First-principles data

Compound & Theory & Closest atomic contact across the interface [angstrom] \\
\hline
Fd-3m C(111) on Fm-3m Cs2TeCl6(111) & r2SCAN+rVV10 & 3.27 \\
film of cubic cobalt triantimonide (110) on cubic SiC$_{2}$N$_{4}$(110) & r2SCAN+rVV10 & 1.86 \\